Calculations on the (110) facet of cubic MoRu₂Al intermetallic [Fm3̄m] (8.6 Å slab) with PBEsol yield a work function of 4.71 eV.
With PW91, we obtain for the (10-10) surface of AuFeTe2 [P-3m1] (7.2 Å film) (remark: doubtful) a work function of 4.61 eV.
Experiment gives the (001) surface of Ag (Fm-3m) a work function of 4.64 eV (fcc, single crystal, (001) face). Calculations on the (001) surface of Ag [Fm-3m] (6.1 Å film) with PBEsol yield a work function of 4.41 eV.
With r2SCAN, we obtain for the (110) surface of TiNbC2 [P4/mmm] (4.4 Å film) a work function of 3.55 eV.
Calculations on orthorhombic PtPdGeSi(100) [Pmn2₁] (5.3 Å slab) with PBEsol yield a work function of 4.70 eV.
Calculations on a (010) thin film of PdNiGeSi (≈12-Å-thick layer, indices in the ordered crystal's lattice basis) with PBE yield a work function of 4.69 eV.
Calculations on the (100) facet of orthorhombic ThNi intermetallic [Pnma] (13.9 Å slab) with r2SCAN yield a work function of 2.61 eV.
Calculations on the (010) facet of orthorhombic palladium nickel germanide (PdNiGe₂) [Pmc2₁] (12.0 Å slab) with PBEsol yield a work function of 4.36 eV.
Calculations on D019 NbCo₃(0001) (4.1 Å slab) with PBE yield a work function of 4.64 eV.
With LDA, we obtain for monoclinic Pt₃S₂Se₄(010) [C2/m] (16.7 Å slab) a work function of 5.40 eV.
With LDA, we obtain for an isolated sheet of 3R-NbS₂ (1-layer) a work function of 6.32 eV.
Calculations on the (001) surface of Ti3CN2 [Immm] (18.0 Å film) with PBE yield a work function of 2.91 eV.